Mo(NO)/Mo(111) adsorption system; r2SCAN+rVV10//rev-vdW-DF2 (remark: the same calculation in rev-vdW-DF2 missed its lab check; some starts fell apart, so it may be short-lived); E_f (vs. Mo(s), NH3(g), H2O(g), H2(g)) 1.24 eV
interstitial hydrogen near the interface between amorphous Al2O3 and the underlying amorphous InGaZnO4, on the a-InGaZnO4 side, 4.7 Å from interface 1, bonds: 1 O at charge +1, 1 In and 1 Zn at charge -1, Fermi level at the valence band maximum of a-InGaZnO4, chemical potential from H2 molecules; HSE06 (remark: one site in one model; includes a wider rearrangement of the stack; not converged with the cell's size; not checked against measurements); ΔEf, charge state +1 -3.51 eV
atomic N coadsorbed with 6.0 preadsorbed NH per nm² on Rh(111), supercell area of 1.01 nm²; RPBE//rev-vdW-DF2 (remark: the same calculation in rev-vdW-DF2 missed its lab check on clean surfaces; the layer rearranges into a higher form than its reference, and a lower one may exist); formation energy referenced to gas-phase NH3 and H2 1.35 eV; adsorption energy relative to that on the clean surface (positive = destabilized) 0.58 eV
adsorbed CHCHCHCHCHCHCCH on Al-terminated θ-CuAl2(001); RPBE//rev-vdW-DF2 (remark: the same calculation in rev-vdW-DF2 missed its lab check); formation energy referenced to gas-phase CH4 and H2 10.66 eV
O vacancy occupied by a single H atom in amorphous In-Ga-Zn-O (In:Ga:Zn = 2:1:3), mean across sites, EF at CBM, reservoirs ½O2 and ½H2; HSE06 (relaxed in HSE06) (remark: a learned potential made the glass; not checked against measurements); ΔEf (charge +1) 2.90 eV
SiN on the Al-terminated (100) surface of RuAl; RPBE//rev-vdW-DF2 (remark: the same calculation in rev-vdW-DF2 missed its lab check); formation energy E_f with respect to gaseous NH3, SiH4 and H2 0.60 eV
H_ad on the Si-terminated tetragonal MoSi2(112) slab already carrying Si adatoms at an areal density of 14.5 nm⁻², supercell area of 1.24 nm²; rev-vdW-DF2 (remark: this method missed its lab check on clean surfaces; the layer is metastable); ΔEf (vs. H2(g)) -0.67 eV; adsorption energy relative to that on the clean surface (positive = destabilized) -0.15 eV
AlH(N(CH3)3) adsorbed on Co(0001); optB88-vdW//rev-vdW-DF2 (remark: the same calculation in rev-vdW-DF2 missed its lab check); E_f (vs. Al(s), CH4(g), NH3(g), H2(g)) 0.44 eV
interstitial oxygen in amorphous indium gallium oxide (In:Ga = 3:1), local structure when q = 0: peroxide unit, O–Ga/O–In = 1.96/2.20 Å for one O and 1.88/2.56 Å for the other, EC − EF = 0, energy referred to ½O2; HSE06 (remark: a learned potential made the glass; not checked against measurements, and a related check on crystals missed; a single hole may be bound too weakly; one site in one model); ΔEf (charge -1) 0.63 eV
a-In-Ga-Zn-O (In:Ga:Zn = 2:1:2) containing an Cl_i defect, at a site where it rests at charge -1 as a chloride ion, with Cl bonded to Zn at 2.42 Å, In at 2.62 Å, In at 2.72 Å, Zn at 2.84 Å, Fermi level at the conduction band minimum, against ½Cl2; DD-PBE0 (remark: a learned potential made the glass; not checked against measurements; one site in one model); ΔEf (charge -1) -1.28 eV
BN(C(CH3)(NCH3))(CH3) adsorbed on the Ru(10-11) surface; rev-vdW-DF2 (remark: this method missed its lab check); formation energy w.r.t. BH3(g) + NH3(g) + CH4(g) + H2(g) -0.17 eV
interstitial F in amorphous Ga2O3, at a site where it rests at charge -1 as a fluoride ion, with F bonded to Ga at 2.00 Å, Ga at 2.14 Å, Fermi level at the conduction band minimum, against ½F2; DD-PBE0 (remark: a learned potential made the glass; not checked against measurements; one site in one model); ΔEf (charge -1) -4.61 eV
substitutional nitrogen impurity (N_O) in an amorphous oxide of In and Ga in the atomic ratio 1:1, O site originally coordinated by three In at 2.05, 2.06 and 2.09 Å, Fermi level at the CBM, relative to ½N2 and ½O2; DD-PBE0 (remark: a learned potential made the glass; not checked against measurements, and a related check on crystals missed; a single hole may be bound too weakly; one site in one model); ΔEf (charge 0) 4.65 eV
a-In-Ga-Zn-O (In:Ga:Zn = 2:1:1) containing an O_i defect, at a site where it rests at charge 0 as a peroxide ion, with O bonded to Zn at 2.09 Å, Zn at 2.13 Å, In at 2.36 Å, and O bonded to Ga at 1.95 Å, Zn at 2.08 Å, In at 2.36 Å, Fermi level at the conduction band minimum, against ½O2; r2SCAN (remark: a learned potential made the glass; not checked against measurements, and a related check on crystals missed; a single hole may be bound too weakly; one site in one model; includes a lasting rearrangement of the glass); ΔEf (charge -1) 0.19 eV
Co(CO)3 adsorbate on the Al/Co-terminated CoAl(110) facet; RPBE//rev-vdW-DF2 (remark: the same calculation in rev-vdW-DF2 missed its lab check); E_f (vs. Co(s), CH4(g), H2O(g), H2(g)) 4.53 eV
adsorbed SiHN(C(CH3)(NCH3))(CH3) on the Si-terminated NiSi2(111) surface; optB88-vdW//rev-vdW-DF2 (remark: the same calculation in rev-vdW-DF2 missed its lab check); formation energy w.r.t. CH4(g) + NH3(g) + SiH4(g) + H2(g) 2.83 eV